Computed values

When an ordered alloy with Al substituting for 1 of 6 Ga atoms in Ga1 N1 in P63mc (wurtzite-type, uncharged Ga5AlN6 cell in space group P31m, under pure shear stress along [-12-10] on (10-10), remaining stresses relaxed) is calculated with r²SCAN, the volume change (at 21% shear strain) is -1.3 %, the volume change (at 24.5% shear strain) is -2.0 %, the volume change (at 28% shear strain) is -2.8 % and the volume change (at 31.5% shear strain) is -3.9 %.
When the gas-phase dissociative electron attachment e⁻ + InMe2Ph → InMePh + CH3⁻ is calculated with ωB97M-V//ωB97X-D3(BJ) (remark: not checked against measurements), the thermochemical threshold energy at 0 K is 2.73 eV.
When gaseous BBr2(SH) (name: dibromo(sulfanyl)borane) is calculated with PBE0-D3(BJ)//ωB97X-D3(BJ) (remark: not checked against measurements), the vertical ionization energy is 10.17 eV, the adiabatic ionization energy is 9.88 eV, the adiabatic electron affinity is 0.61 eV and the anion vertical detachment energy is 1.94 eV.
We ran r2SCAN+rVV10 on interfacial Sn in a coherent heterostructure of Cu(111) and two h-BN layers (A = 0.66 nm² per solute, coincidence lattice of 1:1 surface meshes, azimuthal rotation 0°, BN strained by 0.7% and 0.7%) (remark: the same calculation in r2SCAN missed its lab check; an idealized interface, with no sites tried inside the BN) and found that its Rice-Wang change in the work of separation per solute atom (negative if embrittling) (solute on the Cu fracture surface) is -0.42 eV and its change in the work of separation per area (solute on the Cu fracture surface) is -0.10 J/m².
When a (001) slab of orthorhombic Rh2 Si1 in Pnma (outer planes as cut: Si/Rh/Rh/Si at depths of 0.0/0.7/1.5/2.1 Å, axes: 5.5 × 3.9 × 7.4 Å) is calculated with optB88-vdW//rev-vdW-DF2 (remark: not checked against measurements), the work function is 4.99 eV.
When Fe substituting for C in 3C-SiC (charge state +2, 2 unpaired electrons, off-site Fe resembling a vacancy-interstitial pair, free-carrier scattering neglected) is calculated with r2SCAN + T-matrix and Boltzmann transport (remark: this method missed its lab check on dopants that give free carriers; the defect's scattering is probably a little low; leaves out scattering by the defect's spin or reorientation; may not be converged in the phonon mesh; rough, as it's largely extrapolated to long waves), the lattice thermal conductivity at 300 K (1e21 defects/cm³) is 79.3 W/(m K).
When Ge substituting for Al next to O substituting for N in wurtzite AlN (lowest formation energy configuration for each q) is calculated with HSE (remark: not checked against measurements), the lowest principal value of the elastic dipole (positive if it expands the crystal) (charge -2, Fermi level at the valence band top) is 9.4 eV, the middle principal value of the elastic dipole (positive if it expands the crystal) (charge -2, Fermi level at the valence band top) is 18.8 eV and the highest principal value of the elastic dipole (positive if it expands the crystal) (charge -2, Fermi level at the valence band top) is 26.2 eV.
When Ta(NtBu)(NEt2)3 adsorbed on Si(100)-(2×1), with one Cl on each dimer atom (associative (non-dissociative) adsorption at 0.42 nm⁻²) is calculated with RPBE-D3//r2SCAN+rVV10 (remark: not checked against measurements; the gap nearly closes, so it's sensitive to the cell and method), the adsorption energy (negative if bound) is -0.66 eV.